- N<sub>2</sub>OSi<sub>2</sub> (Cmc2<sub>1</sub>), complex of a vacant O site and a N antisite on the O site (VO–NO), charge +2, spin 1/2, about Cs symmetry, nucleus: O with 2 Si at 1.61 to 1.63 Å, 5.18 Å from the atom with the most spin, mean of 2 alike: HSE isotropic ¹⁷O hyperfine constant A<sub>iso</sub> -2.31 MHz, anisotropic ¹⁷O hyperfine coupling constant b (A∥ = a + 2b) -0.42 MHz, oxygen-17 quadrupole coupling constant (QCC) -5.25 MHz, quadrupole asymmetry parameter 0.05, atomic spin population (Voronoi partitioning) 0.002 electrons, p-orbital spin population in the atom's PAW sphere 0.002 electrons
- HfZrO4 (Pc), La on Hf's site, polar orthorhombic phase, Hf and Zr in alternate (001) planes, charge +1, spin 1, about C1 symmetry, nucleus: O with 2 Hf at 2.14 to 2.20 Å, 1 Zr at 2.28 Å and 1 O at 2.31 Å, with the most spin: DD-PBE0 on HSE06 geometries (remark: a lower, rearranged state exists; the defect's images may have set the spin's place) isotropic ¹⁷O hyperfine constant A<sub>iso</sub> -25.3 MHz, anisotropic ¹⁷O hyperfine coupling constant b (A∥ = a + 2b) -46.6 MHz, oxygen-17 quadrupole coupling constant (QCC) -9.19 MHz, atomic spin population (Voronoi partitioning) 0.589 electrons
- monoclinic HfO2 (P21/c), interstitial F next to interstitial H, charge +1, spin 1/2, about C1 symmetry, nucleus: O with 3 Hf at 2.07 to 2.16 Å and 1 O at 2.23 Å, 2.23 Å from the atom with the most spin: r2SCAN on HSE06 geometries (remark: in a test radical the isotropic part was over 25% off the all-electron value) isotropic ¹⁷O hyperfine constant A<sub>iso</sub> -62.2 MHz, anisotropic ¹⁷O hyperfine coupling constant b (A∥ = a + 2b) -37.1 MHz
- monoclinic O<sub>2</sub>Zr, Cu-on-Zr substitution (CuZr), charge +1, spin 1, about C1 symmetry, nucleus: O with 1 Cu at 1.80 Å and 2 Zr at 2.10 to 2.23 Å, 2.6 Å from the atom with the most spin: PBEsol on HSE06 geometries (remark: a lower, rearranged state exists) isotropic ¹⁷O hyperfine constant A<sub>iso</sub> -1.34 MHz, anisotropic ¹⁷O hyperfine coupling constant b (A∥ = a + 2b) -6.71 MHz, oxygen-17 quadrupole coupling constant (QCC) -6.61 MHz, atomic spin population (Voronoi partitioning) 0.088 electrons
- quartz (O<sub>2</sub>Si) (P3<sub>2</sub>21), complex of a Mg-on-Si substitution and a C-on-Si substitution (MgSi–CSi), charge -1, spin 1/2, about C1 symmetry, nucleus: O with 2 Si at 1.61 to 1.62 Å, 2.52 Å from the atom with the most spin: PBEsol on HSE06 geometries isotropic ¹⁷O hyperfine constant A<sub>iso</sub> -13.6 MHz, anisotropic ¹⁷O hyperfine coupling constant b (A∥ = a + 2b) -11.4 MHz, oxygen-17 quadrupole coupling constant (QCC) -4.70 MHz, atomic spin population (Voronoi partitioning) 0.067 electrons
- α-Al<sub>2</sub>O<sub>3</sub>, Al self-interstitial (Al<sub>i</sub>), charge -2, spin 1/2, about C3 symmetry, nucleus: O with 4 Al at 1.82 to 2.00 Å, 3.67 Å from the atom with the most spin, mean of 3 alike: HSE (remark: the state is in doubt) isotropic ¹⁷O hyperfine constant A<sub>iso</sub> -1.68 MHz, anisotropic ¹⁷O hyperfine coupling constant b (A∥ = a + 2b) -0.28 MHz, oxygen-17 quadrupole coupling constant (QCC) 2.22 MHz, quadrupole asymmetry parameter 0.28, atomic spin population (Voronoi partitioning) 0.002 electrons, p-orbital spin population in the atom's PAW sphere 0.001 electrons
- beta-Ga2O3 (C2/m), Ni on Ga's site, charge -1, spin 1, on the Ga site with 6 O at a mean 2.00 Å, about Cs symmetry, nucleus: O with 3 Ga at 1.84 to 2.03 Å and 1 Ni at 2.06 Å, 2.06 Å from the atom with the most spin: HSE isotropic ¹⁷O hyperfine constant A<sub>iso</sub> -19.5 MHz, anisotropic ¹⁷O hyperfine coupling constant b (A∥ = a + 2b) -4.45 MHz, oxygen-17 quadrupole coupling constant (QCC) -3.09 MHz, quadrupole asymmetry parameter 0.81, atomic spin population (Voronoi partitioning) 0.040 electrons, net s-electron spin within the atom's projector augmented-wave sphere 0.004 electrons
- anatase O<sub>2</sub>Ti, Fe-on-Ti substitution (FeTi), charge +1, spin 3/2, about D2d symmetry, nucleus: O with 3 Ti at 1.93 to 1.97 Å, 4.24 Å from the atom with the most spin, mean of 8 alike: DD-PBE0 on HSE06 geometries (remark: a lower, rearranged state exists) isotropic ¹⁷O hyperfine constant A<sub>iso</sub> -0.13 MHz, anisotropic ¹⁷O hyperfine coupling constant b (A∥ = a + 2b) -0.24 MHz, oxygen-17 quadrupole coupling constant (QCC) -1.14 MHz, atomic spin population (Voronoi partitioning) 0.002 electrons